Computed values

## NaMg23ON7F24 in #99
r²SCAN+rVV10 results
compression modulus: 118 GPa

## Cu2RhSiS4 in #121
HSE06 hybrid DFT results
atomic volume: 18 A^3/atom

## Ti3Mo3Re in #62
r2SCAN meta-GGA results
compression modulus: 201 GPa

## InSbSe3 in #150
r²SCAN+rVV10 results
mass per unit volume: 5.74 g/cc
energy above the convex hull of competing phases: 29 meV/atom
cohesion energy: 3.17 eV/atom
expt.: InSbSe3 (α, orthorhombic): density 6.16 g/cm³

## Cs2Zn3S4 in Ibam
r2SCAN meta-GGA results
compression modulus: 33 GPa

## Zr3Cu3Zn14 in #204
r2SCAN meta-GGA results
net spin moment: 0.0 μB/atom

## Ba3Ge(PF6)8 in C2
HSE06+D3 results
calculated band gap: 7.6 eV

## MgMo2O7 in C2/c
r2SCAN meta-GGA results
mass per unit volume: 2.63 g/cc
energy above the convex hull of competing phases: 43 meV/atom
cohesion energy: 5.57 eV/atom

## Y2Mg10CuSi in #129
r2SCAN meta-GGA results
G: 23 GPa
elastic modulus (E): 59 GPa

## LaPd3Si in #74
r2SCAN meta-GGA results
E_form: -0.8 eV/atom

## Zn3BeTe4 in #156
r²SCAN+rVV10 results
G: 27 GPa
elastic modulus (E): 70 GPa

## BaSr2Nb6F20 in #9
r2SCAN meta-GGA results
mass per unit volume: 4.33 g/cc
energy above the convex hull of competing phases: 31 meV/atom
cohesion energy: 5.46 eV/atom

## V2MoRu in #225
r²SCAN+rVV10 results
compression modulus: 265 GPa

## CsBa4Sr2TiRu4O18 in #164
HSE06 hybrid DFT results
calculated band gap: 0.0 eV

## Ni9Co2O12(110) in #12
r²SCAN+U results
γ_surf: 1.8 J m⁻²

## Mg7Cd5O12 in P-3m1
r2SCAN meta-GGA results
mass per unit volume: 5.89 g/cc
energy above the convex hull of competing phases: 60 meV/atom
cohesion energy: 4.34 eV/atom